Simulation summary

crystal	space group	case	method	remark	result
Al5Rh4Ta	P4/mmm	-	MACE-MPA-0 (machine-learned potential)	without LO-TO splitting	maximum zone-center phonon frequency (no LO-TO splitting) 365 cm-1
Sn4Pd2Sb	R-3m	-	r2SCAN	-	calculated band-gap energy 0.0 eV
CuNi4(110) surface	I4/m	film 11.7 angstroms in thickness	vdW-DF-cx	-	N(E) within ~0.2 eV of EF 1.582 states/eV per atom; spin polarisation of the electronic states near the Fermi level -76.26 %; largest local magnetic moment (spin contribution) 0.707 μB
NaP2SbS6	P21	germanium-for-phosphorus substitution (site 1 of 2), substituted fraction x = 1/8	HSE06	-	substitution energy 1.3 eV
La5Si3O	P63/mcm	B substituting for O, 1 in 4	PBEsol	-	N(E) within ~0.4 eV of EF 0.779 states/eV per atom
Ni3Co5	Cmmm	rhodium-for-cobalt substitution (site 1 of 3), substituted fraction x = 1/20	PBEsol	-	N(E) within ~0.4 eV of EF 1.123 states/eV per atom; spin polarisation of the electronic states near the Fermi level -61.83 %; total spin moment ms of the cell 40.23 μB; largest local magnetic moment (spin contribution) 1.721 μB
SnIrLa	P31m	arsenic-for-tin substitution, substituted fraction x = 1/9	r2SCAN	-	substitution energy -0.2 eV
Ni3Co4FeB4	Amm2	gallium-for-nickel substitution (next to 4 B, 6 Co, 1 Fe and 4 Ni), substituted fraction x = 1/9	SOGGA	doubtful	N(E) within ~0.4 eV of EF 0.883 states/eV per atom; spin polarisation of the electronic states near the Fermi level -14.50 %; total spin moment ms of the cell 9.527 μB; largest local magnetic moment (spin contribution) 1.880 μB
A15 IrNb3	-	-	mBEEF	-	N(E) within ~0.4 eV of EF 0.705 states/eV per atom
Zn4Mg3O7	Imm2	neutral zinc vacancy defect (site 2 of 2), 28-atom supercell, referenced to the pure elements	PBEsol	-	ΔEf 5.9 eV
D019 InTi3	-	-	v2-sregTM	-	N(E) within ~0.2 eV of EF 0.901 states/eV per atom
HfTa7C8	P2/m	neutral Hf-on-Ta antisite (site 5 of 5), 32-atom cell, from the pure elements	r2SCAN+SOC	doubtful: it includes the strain energy of another functional's geometry	ΔEf -1.0 eV